Simulation summary

r2SCAN meta-GGA gives Pt3In2 (P63/mmc) (300 K) (remark: metallic, and in good metals electrons carry most of the heat; the lattice part leaves out scattering by electrons, so may be too high) a κph of 2.4 W m⁻¹ K⁻¹, a κL (isotopically pure) of 2.4 W m⁻¹ K⁻¹, a lattice contribution to the thermal conductivity with 100 nm grains of 1.8 W m⁻¹ K⁻¹, a lattice heat diffusivity of 1.1 mm²/s, an isochoric volumetric heat capacity of 2.13 MJ/(m³ K) and a heat-capacity-weighted relative anharmonic linewidth (% of phonon frequency) of 2.8.

r2SCAN meta-GGA predicts that YMgCuP2 (P3m1) has a dimensionless Fröhlich coupling strength for electrons of 0.513, an electron polaron binding energy Ep of 18 meV, an electron-polaron mass m_pol of 0.51 m₀, a hole–LO-phonon Fröhlich coupling αh of 0.421, an Eb (hole polaron) of 14 meV and a polaron effective mass mp* (holes) of 0.36 m₀.